First-principles data

interfacial carbon impurity on silicon lattice sites, epitaxial NiSi2(111) on Si(111), type A, incorporated dose: 1.95x10^14 at/cm2 by HSE06 (remark: another sort of site lies lower; a lone dopant may differ; an idealized interface; the same calculation in r2SCAN failed its lab check) → electron barrier 0.80 eV, hole barrier 0.35 eV
Pt3Ge2(100) contact to SrAgP(0001) by r2SCAN+rVV10 with HSE06 band edges (remark: this method failed a lab check: a barrier's change between two metals on one substrate) → electron barrier 1.05 eV, hole barrier -0.11 eV
PtSi(001) contact to Si(001) with antimony substituted for silicon at the interface, incorporated dose: 0.84x10^14 at/cm2 by HSE06 (remark: an idealized interface; the same calculation in r2SCAN failed its lab check) → electron barrier 0.77 eV, hole barrier 0.38 eV
P63/mmc Ta3AlC2(0001) on R3m MoS2(0001) by r2SCAN+rVV10 with HSE06 band edges (remark: this method failed a lab check: a barrier's change between two metals on one substrate) → electron barrier 0.51 eV, hole barrier 0.90 eV